An O atom (neighbours Ga at 1.90 Å (which has 4 O), In at 2.21 Å (5 O), In at 2.21 Å (6 O), In at 2.44 Å (4 O); 3.49 Å from the defect) at an O vacancy holding one H (charge 0; as H on metal; the missing O was bonded to 1 In and 2 Ga; nearest metals Ga at 1.7 Å, In at 2.1 Å, Ga at 2.4 Å, In at 3.0 Å and Ga at 3.6 Å) in amorphous indium gallium oxide with an atomic In:Ga ratio of 1:2 was studied in HSE06 on r²SCAN geometries (remark: not checked against measurements; a learned potential made the glass; it may ionize in a larger cell; this form is never the stable one in HSE06), where its A_iso(¹⁷O) equals -127 MHz, its principal value of A(¹⁷O) with the smallest magnitude equals -111 MHz, its ¹⁷O hyperfine principal value (intermediate in magnitude) equals -113 MHz and its principal ¹⁷O hyperfine coupling constant of largest magnitude equals -158 MHz.
Within PBEsol on HSE06 geometries, Sb incorporated on the N sublattice in 2H-AlN (charge +1, spin 1/2, about C3v symmetry, nucleus: Al with 4 N at 1.85 to 1.95 Å and 1 Al at 2.61 Å, 4.73 Å from the atom with the most spin, mean of 3 alike) is found to have a Voronoi atomic spin population ρ of 0.008 electrons.
wurtzite ZnO with 41.7% Ca on the cation sublattice (zero stress, one Zn₂₈Ca₂₀O₄₈ SQS supercell, coherent switching path through the planar layered-hexagonal structure) was studied in r²SCAN+rVV10 (remark: not checked against measurements), where its ferroelectric switching energy barrier equals 26.8 meV per formula unit, its relative energy of the reversed state (initial state = 0, dopants not redistributed) equals -7.0 meV per formula unit and its c-axis spontaneous polarization, half the polarization change on switching equals 53.1 μC/cm².
Within harmonic transition-state theory on rev-vdW-DF2, the reaction SiH3N(CH3)2* → SiH2N(CH3)2* + H* on Si-terminated IrSi(011) (axes b < a < c) precovered with 3.8 PF3 per nm² (1.57 nm² cell) (remark: this method missed its lab check on clean surfaces' barriers; the layer rearranges into a higher form than its reference, and a lower one may exist; any barrier to entering the layer is left out; may be too fast, as any rise to the separated fragments isn't counted) is found to have a log10(s_r) at 300 °C, with s_r the reactive sticking coefficient without blocking by the layer of -3.8.
The ligand transfer F* + SnCl4 → Cl* + SnFCl3, which hands Cl to a top Si atom (originally bonded to 3 O and 1 F) on amorphous SiO₂ with 4.1 F/nm² (surface area of 1.45 nm² per cell) was studied in r²SCAN+rVV10 (remark: one patch of a glass that a learned potential made; the surface is metastable, as it has a lower form), where its r(Cl-Si) at the TS, bond formed equals 2.21 Å, its r(Sn-F) at the TS, bond formed equals 2.11 Å, its r(Sn-Cl) at the TS, bond broken equals 2.56 Å, its r(F-Si) at the TS, bond broken equals 1.91 Å and its lower limit of the imaginary vibrational frequency at the transition state equals 13 1/cm.
Within ωB97M-V/SMD//B3LYP-D4, the aqueous hydrolysis of the Si-O bond of Si(OH)₂-O in the ring Si(OH)₂O(SiH₂O) (a cluster model of strained SiO₂) (3 additional explicit water molecules, pure water, associative mechanism) (remark: this method missed its lab check; no saddle was found, so a constrained structure stands in for it) is found to have an electronic energy of TS3 (Si-O bond cleavage) relative to the separated reactants of -29.4 kJ/mol.
Ag on Hf's site in HfZrO4 (P21) (an ordered alloy) was studied in r²SCAN with HSE06 band edges (remark: such peaks were too low in GaN), where its PL band maximum ħω_max for radiative capture of a VBM hole in charge state -3 equals 2.07 eV.
the acid dissociation [Fe(C₂H₆O₇P₂)(H₂O)₄] ⇌ [Fe(C₂H₅O₇P₂)(H₂O)₄]⁻ + H⁺ in water (ligand, in any protonation state: 1-hydroxyethane-1,1-diphosphonate) was studied in r²SCAN-D4/SMD//B3LYP-D4 with 12 explicit outer waters (remark: the same calculation in ωB97M-V/SMD missed its lab check; the method's mean absolute error on like measurements is 2.6 log units), where its pK_a at 25 °C equals 3.7.
the abstraction reaction RhH(CO)₄ + O → Rh(CO)₄ + OH in the gas phase was studied in ωB97M-V//ωB97X-D3(BJ), where its Eckart tunnelling factor κ at 100 °C for the highest TS equals 1, its Eckart tunnelling factor κ at 200 °C for the highest TS equals 1, its Eckart tunnelling factor κ at 300 °C for the highest TS equals 1 and its Eckart tunnelling factor κ at 400 °C for the highest TS equals 1.
An O atom (bonded to C and Sn) of intact adsorbed Sn(OMe)4 on bare (111)-oriented copper surface (θ = 1.14 nm⁻²) was studied in RPBE ΔSCF on r²SCAN+rVV10 geometries (remark: not checked against measurements; partly dissociated, with a bond stretched by over 18%; a charge-transfer final state, so the main line may lie higher), where its core-level O 1s binding-energy shift (relative to O bonded to C and Sn in gaseous Sn(OMe)4, after adding the adsorbate-free surface's work function) equals -1.88 eV.
an O vacancy near the interface of Al2O3 on Al0.25Ga0.75N(0001) (1.1 Å into the amorphous Al2O3 from interface 2, the N face, (000-1), of Al0.25Ga0.75N against Al2O3, total charge +2, reaction: among the atoms of H in the O vacancy + H on a nearby anion, a step that breaks Al-O, Al-O, O-Al and O-H and forms O-H) was studied in r²SCAN (remark: one path at one site in one model; not checked against measurements), where its reaction energy ΔE_r (E_FS − E_IS) equals -0.35 eV.
Hg incorporated on the Al sublattice in α-Al₂O₃ (charge +1, spin 1, about C3 symmetry, nucleus: O with 4 Al at 1.84 to 2.01 Å, 4.2 Å from the atom with the most spin, mean of 3 alike) was studied in PBEsol on HSE06 geometries, where its Fermi contact hyperfine coupling a_iso of ¹⁷O equals -2.97 MHz, its anisotropic part b of the ¹⁷O hyperfine interaction (A∥ = a_iso + 2b) equals -2.45 MHz, its ¹⁷O nuclear quadrupole coupling e²Qq/h equals 1.98 MHz and its Voronoi atomic spin population ρ equals 0.029 electrons.
an isolated In adatom on Rh(111) was studied in r²SCAN+rVV10 (remark: this method missed its lab check on barriers; the slab's magnetism may be an artefact), where its lowest hopping diffusion barrier equals 0.082 eV.
An O atom (bonded to 2 Ga and 1 Zn; 2.64 Å from the defect) at an O vacancy holding two H (charge 0; as two H on metals; the missing O was bonded to 2 In, 1 Ga and 1 Zn; nearest metals Zn at 2.1 Å, In at 2.2 Å, Ga at 2.3 Å, In at 2.4 Å and In at 3.3 Å) in amorphous indium gallium zinc oxide with an atomic ratio of In:Ga:Zn = 1:2:1 was studied in r²SCAN (remark: such values missed their lab check; a learned potential made the glass), where its ¹⁷O quadrupolar coupling constant C_Q equals 6.09 MHz and its EFG asymmetry parameter η equals 0.57.
Within optB88-vdW on rev-vdW-DF2 geometries, an ordered monolayer of the sulfonic acid C12H26O3S (R-SO3H → RSO3* + ½ H2, R = dodecyl) on bare (111)-oriented nickel surface (remark: this kind of calculation missed its lab check) is found to have a packing density with the lowest energy per molecule among 3.21, 3.85 and 4.81 of 4.81 molecules/nm².
Within transition-state theory with Eckart tunneling on r²SCAN-D4//ωB97X-D3(BJ), the gas-phase conversion of WOFI₃ to WOI₄ via protonolysis by HI with release of HF (remark: the same calculation in ωB97M-V missed its lab check on rates) is found to have a log10 rate constant (cm3 molecule-1 s-1, 100 °C, high-P limit) of -21.2, a log10 rate constant (cm3 molecule-1 s-1, 200 °C, high-P limit) of -19.8, a log10 rate constant (cm3 molecule-1 s-1, 300 °C, high-P limit) of -18.8 and a log10 rate constant (cm3 molecule-1 s-1, 400 °C, high-P limit) of -18.1.
the gas-phase silylation Ni(acac)2 + SiH₂Cl₂ → Ni(SiHCl₂)(acac) + Hacac (Hacac: acetylacetone (enol), acac: acetylacetonate) was studied in ωB97M-V//ωB97X-D3(BJ), where its Eckart tunneling correction factor at 100 °C for the highest transition state on the triplet path equals 1, its Eckart tunneling correction factor at 200 °C for the highest transition state on the triplet path equals 1, its Eckart tunneling correction factor at 300 °C for the highest transition state on the triplet path equals 1 and its Eckart tunneling correction factor at 400 °C for the highest transition state on the triplet path equals 1.
one Sc atom on free-standing monolayer 1T-ZrS2 with two S vacancies, one in each face and as close as they can be was studied in HSE06+rVV10 on r²SCAN+rVV10 geometries (remark: the same calculation in r2SCAN+rVV10 missed its lab check; may not be converged; includes a lasting relaxation of the sheet; the empty opening is metastable; the highest hop lies on one face, not in the crossing), where its ΔE_TS for atom permeation, referenced to the gas-phase atom equals -3.35 eV and its energy at the top of the pass-through path measured from the adatom state on the pristine monolayer equals 1.00 eV.
Substitutional Sc in C (Fd-3m) (total magnetic moment 0 μB for q = +1 and 1 μB for q = 0) was studied in r²SCAN (remark: the spin is unsure; may be a broken-symmetry spin state; this method missed its lab check), where its (1+/0) thermodynamic transition level above the valence band edge equals 0.38 eV and its (1+/0) thermodynamic transition level below the conduction band edge equals 3.98 eV.
Within HSE06 on r²SCAN geometries, an O atom (bonded to 2 Ga and 1 Zn; 2.84 Å from the defect) at interstitial H (charge -1; as H on metal; nearest metals Ga at 1.5 Å, Ga at 2.4 Å, Ga at 2.6 Å, Ga at 3.0 Å and Ga at 3.1 Å) in amorphous gallium zinc oxide with an atomic Ga:Zn ratio of 5:1 (remark: such values missed their lab check; a learned potential made the glass; usually not the lowest form at this charge) is found to have a ¹⁷O quadrupolar coupling constant C_Q of 5.10 MHz.
Within HSE, monoclinic (P21/c) ZrO2 with Ho on 12.5% of the cation sites and compensating vacancies on 3.12% of the O sites (stress-free, one quasi-random Zr28Ho4O62 cell) (remark: not checked against measurements; 4f levels left out) is found to have a calculated band-gap energy (counting any defect levels) of 5.13 eV.
Within RPBE on rescaled rev-vdW-DF2 geometries, atomic C on the ferromagnetic Co(0001) surface (2.1 C atoms/nm², most stable site) (remark: the same calculation in rev-vdW-DF2 missed its lab check on pure metals) is found to have a C adsorption energy relative to gas-phase CH₄ − 2 H₂ (negative = exothermic) of 2.27 eV.
Within PBEsol on r²SCAN geometries, interstitial Cr in Zr (P63/mmc) (remark: not checked against measurements) is found to have a solution energy of Cr relative to bulk Cr of 2.03 eV.
the gas-phase abstraction Co(Me-amd)2 + CH3 → Co(CH3NC(CH2)NCH3)(Me-amd) + CH4 (Me-amd: N,N'-dimethylacetamidinate) was studied in ωB97X-D3(BJ), where its activation entropy at 298 K and 1 bar (from separated reactants, quintet path) equals -129.1 J/(mol K) and its zero-point contribution to the activation enthalpy (from separated reactants, quintet path) equals -2.2 kJ/mol.